rev-vdW-DF2 gives the elementary step O3* + * → O2* + O* on Rh(211) (remark: not checked against measurements) a reaction energy (each species adsorbed separately) of -2.81 eV.

rev-vdW-DF2 predicts that the reaction CH3C(CH2)(CH3)NH2* → CH3C(CH)(CH3)NH2* + H* on Mo(110) (remark: not checked against measurements) has a reaction energy (each species adsorbed separately) of -0.63 eV.